reaction Ir(acac)3* → Ir(acac)2* + acac* on Ir(111) precovered with 3.7 NH per nm², 1.61 nm² cell, acac: acetylacetonate by rev-vdW-DF2 (remark: the search may have missed a lower arrangement of the layer) → Ir-O bond length in the transition state (breaking bond) 2.31 Å, imaginary frequency of the transition state (magnitude, rigid slab) 144 1/cm, net atomic Bader charges summed over the adsorbate in the transition state -0.97 e, ZPVE correction to the forward barrier height -0.13 eV